Computed values

Calculations on a C atom (in C2H5S; bonded to 2 H, C and S) of the adsorbed product of the step OH* + EtSH → SEt* + H2O on a-SiO₂ with OH coverage of 4.1 nm⁻² (at a coverage of 0.69/nm²) with r2SCAN+rVV10 (remark: one small patch, and a learned potential made the glass; the surface is metastable, as it has a lower form; the product may have lower forms) yield a r(C-H) of 1.09 Å, a length of the C–C bond of 1.52 Å, a r(C-S) of 1.85 Å and a height relative to the topmost heavy atom of the surface before adsorption of 1.2 Å.